Calculated properties

CuInS4Si in I-4, #82 by DFT-PBEsol -> V/N 21.2 Å3/atom
Mg5S2Te4Zn in P3m1, #156, biaxially strained by +2.4% in the (0001) plane, cell otherwise fixed by PET-MAD-S 1.6 (machine-learned potential) (remark: without LO-TO splitting) -> ω_max(Γ) 358 cm^-1
Al4As2NP in Pm, #6 by MACE-MPA-0 (machine-learned potential) -> Θ_D (elastic) 386.3 K
CdPd2Pt in P4/mmm, #123 by DFT-r2SCAN -> V/N 15.9 Å3/atom
trirutile-type magnesium tantalate by DFT-r2SCAN (remark: without LO-TO splitting) -> ω_max(Γ) 891 cm^-1
Cl3Si in R-3, #148, at p = 4 GPa by r2SCAN+D3(BJ) -> V/N 23.0 Å3/atom
GaO2Sn in R-3m, #166 by DFT-r2SCAN -> mass density 6.902 g/cm^3, ⟨d_NN⟩ 2.092 angstrom, a 3.046 angstrom, length of lattice vector c 19.80 angstrom, mean distance d_avg of the 6 nearest atoms from the Ga site 2.021 angstrom
CuSSbSi in R3m, #160 by RPA@r2SCAN -> heat of formation -0.27 eV atom⁻¹
sphalerite-type cadmium selenide, (110) in-plane biaxial strain of -3% by DFT-HSE06 -> calculated lowest direct bandgap 1.415 eV, E_strained − E_unstrained 12.71 meV per atom, ⟨σ_∥⟩ (tension positive) -2.319 GPa [experimental value: unstrained CdSe (sphalerite, F-43m): band gap = 1.7 eV (300 K, direct)]
CrZr5 in P4/mmm, #123 by DFT-r2SCAN -> density of states within about 0.2 eV of the Fermi energy 1.238 states/eV per atom, spin polarisation near the Fermi level -18.15 %, maximum site-projected spin moment 2.895 Bohr magnetons
Rh7W in Fm-3m, #225 by PET-MAD-S 1.6 (machine-learned potential) -> heat of formation -0.09 eV atom⁻¹
CuPdSnZn in I-4m2, #119 by DFT-PBEsol -> Θ_D (elastic) 258.2 K
AgCaH4Rb in I4mm, #107, lattice fixed to that of RbKCaH4 by BLYP -> calculated band gap E_g 1.89 eV
Al2AuCuSe4 in I-4, #82 by CAM-B3LYP -> V/N 23.4 Å3/atom
Zr4CuPd3Al4 in P2/m by SevenNet-l3i5 (machine-learned potential) -> B_0 130 GPa
BeCdHgSe3 in Imm2, #44 by DFT-HSE06 -> a 4.036 angstrom, unit-cell edge length b 4.047 angstrom, length of lattice vector c 18.10 angstrom, mass density 6.277 g/cm^3, ⟨d_NN⟩ 2.473 angstrom
Ca2ZnAl in Cmcm by DFT-r2SCAN -> density of states within about 0.2 eV of the Fermi energy 0.614 states/eV per atom
CdSeTeZn in Pmm2, #25, (001) in-plane biaxial strain of +3% by PET-MAD-S 1.6 (machine-learned potential) -> V/N 29.3 Å3/atom
ScHf3Zr in Cm by DFT-r2SCAN -> V/N 22.8 Å3/atom
AsMgNa in P-6m2, #187 by DFT (LDA) -> heat of formation -0.43 eV atom⁻¹
Zr5Co in P4/mmm, +4.5% shear strain between [100] and [001] by DFT-r2SCAN -> ⟨d_NN⟩ 2.908 angstrom, shortest Zr nearest-neighbour distance 2.680 angstrom, longest Zr–X distance (X = first-shell neighbor) 3.261 angstrom
NbTaZr in I4mm, #107 by DFT-r2SCAN -> calculated band gap E_g 0.00 eV
Cl5CoFSn in P1, #1 by DFT-PBEsol -> V/N 20.8 Å3/atom
BaPtAs2 in Cmcm by SevenNet-l3i5 (machine-learned potential) -> lowest zone-centre optic mode frequency (negative when imaginary) 50.15 cm^-1